{"compound": "anhydrous copper nitroprusside (C5CuFeN6O)", "system": "biaxially strained by +2.4% in the (001) plane, cell otherwise fixed", "method": "HSE06", "remark": "doubtful: two programs disagree under PBEsol", "shortest distance from N to its first shell of neighbours [Å]": 1.112}
{"compound": "GaScIn2N4", "space_group": "Cm", "method": "HSE06", "shortest distance from N to its first shell of neighbours [Å]": 2.149, "longest distance from N to its first shell of neighbours [Å]": 2.378}
{"compound": "B3InN4", "space_group": "Cm", "method": "r2SCAN", "shortest distance from N to its first shell of neighbours [Å]": 1.467, "longest distance from N to its first shell of neighbours [Å]": 1.605}